When the initial uptake of bis(tert-butylimido)bis(dimethylamido)molybdenum after the inhibitor ethanol (100 Pa; a full layer wherever it stays) on Mo(110) (clean) vs. a-SiO<sub>2</sub> (4.1 OH nm⁻²) (precursor partial pressure 10 Pa) is calculated with transition-state theory on r²SCAN+rVV10 (no better than guessing on published processes) (remark: this method missed its lab check on sticking probabilities; first steps on ideal surfaces, not a film's selectivity; one patch of a glass that a learned potential made; the limits are for a further step that takes 1 s or no time; the slab has a lower form; this approach missed its lab check on selectivity; uptake on Mo(110) is rough; uptake on SiO2 may be too high), the lower bound on log10 of the ratio of uptake rates, Mo(110) to SiO<sub>2</sub>, at 150 °C is -37.4, the lower bound on log10 of the ratio of uptake rates, Mo(110) to SiO<sub>2</sub>, at 250 °C is -32.4, the lower bound on log10 of the ratio of uptake rates, Mo(110) to SiO<sub>2</sub>, at 350 °C is -29.1, the log10(uptake rate on Mo(110) / uptake rate on SiO<sub>2</sub>) at 150 °C, upper limit is -21.0, the log10(uptake rate on Mo(110) / uptake rate on SiO<sub>2</sub>) at 250 °C, upper limit is -19.0 and the log10(uptake rate on Mo(110) / uptake rate on SiO<sub>2</sub>) at 350 °C, upper limit is -17.5.